HfSiO4 [I41/amd], N on O's site next to a vacancy of O, charge +3, atom: Hf with 6 O at 2.02 to 2.31 Å and 1 N at 2.34 Å, 2.3 Å from the defect; PBEsol ΔSCF on r2SCAN geometries (remark: such values missed their lab check, which had only other elements; the frozen core may make Hf's shifts 10 to 20% too large); Hf 4f core-level shift relative to the perfect crystal: 1.00 eV